Calculations on In₂O₃(111) (bixbyite, initially clean) + 13.5 H(ads) per nm² (1.78 nm² slab cell) with r2SCAN+rVV10 (remark: a rebuilt layer, which a real surface needn't reach; electrons probably enter the slab's conduction band, so it's sensitive to the cell and method; from a provisional projection) yield a mean H-O ICOHP (added H bonded to 1 O) of -9.40 eV and a mean H-O bond order ICOBI (added H bonded to 1 O) of 0.80.
With r2SCAN+rVV10, we obtain for restructured clean m-HfO₂(001) after adsorption of 11.4 HBr molecules per nm² (1.05 nm² slab cell) (remark: a rebuilt layer, which a real surface needn't reach; from a provisional projection) a mean H-O ICOHP (added H bonded to 1 O) of -8.91 eV and a mean H-O bond order ICOBI (added H bonded to 1 O) of 0.70.